We ran transition-state theory on r²SCAN+rVV10 on HfCl4 adsorbed on a full inhibitor layer of (3-aminopropyl)triethoxysilane (bound by APTES + H* → SiC7H18NO2* + C2H6O; 1.4 per nm²), less one molecule per cell, on amorphous SiO2 with 4.1 OH per nm² (1.45 nm² cell) (remark: not checked against measurements; one patch of a glass that a learned potential made; the slab has a lower form; with estimated vibrations) and found that its Arrhenius activation energy of molecular desorption (250 °C) is 1.76 eV, its log10 of the prefactor of molecular desorption in s⁻¹ (250 °C) is 17.0, its log10 of the rate constant of molecular desorption in s⁻¹ (150 °C) is -4.0, its log10 of the rate constant of molecular desorption in s⁻¹ (250 °C) is 0.0 and its log10 of the rate constant of molecular desorption in s⁻¹ (350 °C) is 2.7.

When tetrakis(dimethylamido)titanium adsorbed on clean W(110) surface (1.13 nm² supercell) is calculated with transition-state theory on rev-vdW-DF2//r²SCAN+rVV10 (remark: this method missed its lab check on desorption), the Arrhenius activation energy of molecular desorption (250 °C) is 3.25 eV, the log10 of the rate constant of molecular desorption in s⁻¹ (150 °C) is -14.8, the log10 of the rate constant of molecular desorption in s⁻¹ (250 °C) is -7.4, the log10 of the rate constant of molecular desorption in s⁻¹ (350 °C) is -2.3 and the log10 of the rate constant of molecular desorption in s⁻¹ (450 °C) is 1.3.